Calculated properties

Ba2ZrPbO6 (P4/mmm) was studied in SevenNet-l3i5+D3(BJ) (machine-learned potential), where its average volume per atom equals 15.6 Å³/atom.